DFT results

Formula & Case & Method & Remark & Result \\
\hline
Si(111), with one H on each top Si atom & etch step (*Si)SiCl3 + HF(g) → *SiH + SiCl3F(g) (HF breaking the last Si-Si back bond), 1.15 nm² cell & transition-state theory on HSE06-D3(BJ)//r²SCAN+rVV10 & r2SCAN+rVV10 missed its lab check on barriers & log10 of the rate of crossing the barrier in s⁻¹ (from the gas at 1 Torr, per free site, 25 °C) -26.8; log10 of the rate of crossing the barrier in s⁻¹ (from the gas at 1 Torr, per free site, 250 °C) -14.1; log10 of the rate of crossing the barrier in s⁻¹ (from the gas at 1 Torr, per free site, 600 °C) -7.2; log10 of the rate constant of crossing the barrier in s⁻¹ (from the adsorbed state, 25 °C) -20.4 \\
Cl/Si(001)-(2×1), Cl-covered everywhere but the reaction site & reaction C2H2(g) → C2H2* (addition to dangling bonds; one C atom bonds to each site) at the two atoms of one dimer (bare Ge and bare Ge), 2.36 nm² cell & transition-state theory on RPBE//r²SCAN+rVV10 & r2SCAN+rVV10 missed its lab check on barriers & log10 of the rate of crossing the barrier in s⁻¹ (from the gas at 1 Torr, per free site, 400 °C) 1.7; log10 of the rate of crossing the barrier in s⁻¹ (from the gas at 1 Torr, per free site, 600 °C) 2.0; log10 of the rate of crossing the barrier in s⁻¹ (from the gas at 1 Torr, per free site, 800 °C) 2.1; log10 of the rate of crossing the barrier in s⁻¹ (from the gas at 1 Torr, per free site, 1000 °C) 2.3 \\
α-cristobalite SiO2(101) with 4.9 single silanols per nm² & reaction O-Hf(OMe)3* + H → O-Hf(OMe)2* + MeOH (ligand's removal by a hydrogen atom; following O-H* + Hf(OMe)4 → O-Hf(OMe)3* + MeOH; the grafted Hf is bonded to one O and one OH of the surface), 1.63 nm² cell & transition-state theory on ωB97M-V//r²SCAN+rVV10 & not checked against measurements; the products lie above the transition state & log10 of the rate of crossing the barrier in s⁻¹ (from the gas at 1 Torr, per free site, 100 °C) -2.8; log10 of the rate of crossing the barrier in s⁻¹ (from the gas at 1 Torr, per free site, 200 °C) -1.2; log10 of the rate of crossing the barrier in s⁻¹ (from the gas at 1 Torr, per free site, 300 °C) -0.2; log10 of the rate of crossing the barrier in s⁻¹ (from the gas at 1 Torr, per free site, 400 °C) 0.5 \\
(110) surface of germanium with every outermost atom terminated by a single hydrogen atom & etch step (*Ge)(*GeH)2GeH + H2(g) → (*Ge)(*GeH)GeH2 + *GeH2 (H2 breaking the Ge-Ge chain bond), 1.36 nm² cell & transition-state theory on r²SCAN+rVV10 & this method missed its lab check on barriers & log10 of the rate of crossing the barrier in s⁻¹ (from the gas at 1 Torr, per free site, 25 °C) -43.1; log10 of the rate of crossing the barrier in s⁻¹ (from the gas at 1 Torr, per free site, 250 °C) -22.4; log10 of the rate of crossing the barrier in s⁻¹ (from the gas at 1 Torr, per free site, 600 °C) -11.4 \\
otherwise clean GaN(10-10), strained by −3.0% in its plane & reaction NH3(g) + CH3* → NH2* + CH4(g) (exchange with a surface group; the molecule's H atom bonds to the surface group's C atom, and the rest of the molecule stays on the surface) at a surface Ga atom, a neighbouring N bears H, 1.24 nm² cell & transition-state theory on ωB97M-V//r²SCAN+rVV10 & not checked against measurements & log10 of the rate of crossing the barrier in s⁻¹ (from the gas at 1 Torr, per free site, 700 °C) 2.0; log10 of the rate of crossing the barrier in s⁻¹ (from the gas at 1 Torr, per free site, 900 °C) 2.0; log10 of the rate of crossing the barrier in s⁻¹ (from the gas at 1 Torr, per free site, 1100 °C) 2.1; log10 of the rate constant of crossing the barrier in s⁻¹ (from the adsorbed state, 700 °C) 4.6; log10 of the rate constant of crossing the barrier in s⁻¹ (from the adsorbed state, 900 °C) 6.1; log10 of the rate constant of crossing the barrier in s⁻¹ (from the adsorbed state, 1100 °C) 7.2 \\
clean a-HfO$_2$ & etch step CH3F(g) → CH3 (on 1 O) + F (on 1 Hf) (CH3F breaking its C-F bond), 1.19 nm² cell & transition-state theory on HSE06-D3(BJ)//r²SCAN+rVV10 & not checked against measurements; one patch of a glass that a learned potential made & log10 of the rate of crossing the barrier in s⁻¹ (from the gas at 1 Torr, per free site, 250 °C) -1.6; log10 of the rate of crossing the barrier in s⁻¹ (from the gas at 1 Torr, per free site, 600 °C) -0.1; log10 of the rate constant of crossing the barrier in s⁻¹ (from the adsorbed state, 25 °C) -8.2; log10 of the rate constant of crossing the barrier in s⁻¹ (from the adsorbed state, 250 °C) 0.5; log10 of the rate constant of crossing the barrier in s⁻¹ (from the adsorbed state, 600 °C) 5.2 \\
β-Si$_3$N$_4$ (0001) surface with NH$_2$ and NH densities of 6.0 and 6.0 nm⁻², respectively & reaction N-SiH2Cl* + N2H4 → N-SiH2(NHNH2)* + HCl (co-reactant's ligand exchange; following N-H* + SiH2Cl2 → N-SiH2Cl* + HCl; the grafted Si is bonded to one NH of the surface), 1.50 nm² cell & transition-state theory on ωB97M-V//r²SCAN+rVV10 & r2SCAN+rVV10 missed its lab check on barriers; the products lie above the transition state & log10 of the rate of crossing the barrier in s⁻¹ (from the gas at 1 Torr, per free site, 100 °C) -2.3; log10 of the rate of crossing the barrier in s⁻¹ (from the gas at 1 Torr, per free site, 200 °C) -1.7; log10 of the rate of crossing the barrier in s⁻¹ (from the gas at 1 Torr, per free site, 300 °C) -1.4; log10 of the rate of crossing the barrier in s⁻¹ (from the gas at 1 Torr, per free site, 400 °C) -1.1; log10 of the rate constant of crossing the barrier in s⁻¹ (from the adsorbed state, 100 °C) 3.4; log10 of the rate constant of crossing the barrier in s⁻¹ (from the adsorbed state, 200 °C) 5.0 \\